First-principles data

## α-cristobalite SiO2(101) surface with 4.9 single silanol groups/nm², reaction O-TaCl4* + H2 → O-TaHCl3* + HCl (co-reactant's ligand exchange; following O-H* + TaCl5 → O-TaCl4* + HCl; the grafted Ta is bonded to one O and one OH of the surface), lateral cell size 1.63 nm²
HSE06-D3(BJ)//r2SCAN+rVV10 with a ωB97M-V cluster correction results
remark: not checked against measurements
adsorption energy prior to reaction (negative values indicate binding): -0.10 eV
reaction energy from separated reactants to separated products: 1.23 eV
reaction energy from isolated reactants to adsorbed products (before desorption): 0.95 eV
energy cost of releasing the product molecule from the surface into the gas phase: 0.29 eV